Computed values

crystal, space group, system, method, remark, result
In3GaN2As2, "Amm2, no. 38", -, DFT-r2SCAN, -, N(E) within ~0.2 eV of E_F 0.129 states/eV per atom
Ti2Co, "I4/mcm, no. 140", -, DFT-PBEsol, -, N(E) within ~0.2 eV of E_F 1.358 states/eV per atom
AgCu2Sn2, P-6m2, -, DFT-HSE06, -, N(E) within ~0.2 eV of E_F 0.295 states/eV per atom
Ti3BC3, "P4/mmm, no. 123", on the lattice of Sc3BC3, DFT-r2SCAN, -, N(E) within ~0.2 eV of E_F 0.337 states/eV per atom
ZrPtZn2, F-43m, -, vdW-DF3-opt1, -, N(E) within ~0.2 eV of E_F 0.418 states/eV per atom; average electron speed at the Fermi level 3.625 10⁵ m/s
ThCr2Si2-type SrRh2As2, -, -, DFT-r2SCAN, -, N(E) within ~0.2 eV of E_F 0.621 states/eV per atom; direction-averaged Drude plasma frequency 4.236 eV; ab-plane unscreened plasma frequency 4.220 eV; Drude plasma frequency for light polarized along c 4.269 eV; ⟨ρλ⟩ (orientational average) 14.60 10⁻¹⁶ Ω m²; basal-plane ρλ 13.99 10⁻¹⁶ Ω m²
ZrNi2Si2, "I4/mmm, no. 139", at 7.5 GPa, DFT (LDA), -, N(E) within ~0.2 eV of E_F 0.562 states/eV per atom
SrAu2Cd, R-3m, on the lattice of SrAu2In, SCAN, -, N(E) within ~0.2 eV of E_F 0.378 states/eV per atom; average electron speed at the Fermi level 8.621 10⁵ m/s
TaV2W3, "Amm2, no. 38", on the lattice of TaNb2W3, r2SCAN+SOC, -, N(E) within ~0.2 eV of E_F 0.946 states/eV per atom
PdCuAsO, "P4/nmm, no. 129", -, WC, -, N(E) within ~0.2 eV of E_F 0.534 states/eV per atom
Sc3As2S, "Immm, no. 71", at 10 GPa, MS-B86bl, -, N(E) within ~0.2 eV of E_F 0.256 states/eV per atom
CuAl7, Fm-3m, on the lattice of AgAl7, DFT (LDA), doubtful, N(E) within ~0.2 eV of E_F 0.324 states/eV per atom
LaSi2Al2, "I4/mmm, no. 139", -, DFT (LDA), -, N(E) within ~0.2 eV of E_F 0.527 states/eV per atom
IrPt, "R-3m, no. 166", on the lattice of IrRh, SCAN, -, N(E) within ~0.2 eV of E_F 1.101 states/eV per atom; average electron speed at the Fermi level 5.663 10⁵ m/s
AuSeH, "P-1, no. 2", -, HSE06+D3(BJ), -, N(E) within ~0.2 eV of E_F 0.031 states/eV per atom
RuLiZn2, "P4/mmm, no. 123", -, DFT-HSE06, -, N(E) within ~0.2 eV of E_F 0.273 states/eV per atom; VRH shear modulus G 59.03 GPa; E_Hill 152.4 GPa; C11 212.5 GPa; C12 35.50 GPa; C13 107.5 GPa
Mo2IrCuAl2, "F222, no. 22", -, vdW-DF-cx, -, N(E) within ~0.2 eV of E_F 0.446 states/eV per atom
ZrCu2Ge, "P6_3/mmc, no. 194", -, DFT-r2SCAN, -, N(E) within ~0.2 eV of E_F 0.131 states/eV per atom
Pt2CdAl, P4/mmm, on the lattice of Pt2CdZn, DFT-HSE06, -, N(E) within ~0.2 eV of E_F 0.242 states/eV per atom; average electron speed at the Fermi level 9.099 10⁵ m/s
BaZnIn3, "I4mm, no. 107", -, DFT-r2SCAN, -, N(E) within ~0.2 eV of E_F 0.341 states/eV per atom
TaSi4C5, "P3m1, no. 156", -, DFT (LDA), -, N(E) within ~0.2 eV of E_F 0.286 states/eV per atom
Nb4Cu, "Fmmm, no. 69", on the lattice of Nb4Au, DFT-r2SCAN, -, N(E) within ~0.2 eV of E_F 0.944 states/eV per atom
Ti3S2Te4, P3m1, at 4 GPa, DFT-r2SCAN, "doubtful: the average over energy may be far from the value at the Fermi level itself, and can even change the other way", N(E) within ~0.2 eV of E_F 0.389 states/eV per atom
GaWCN, P3m1, on the lattice of AlWCN, AM05, -, N(E) within ~0.2 eV of E_F 0.236 states/eV per atom; average electron speed at the Fermi level 4.570 10⁵ m/s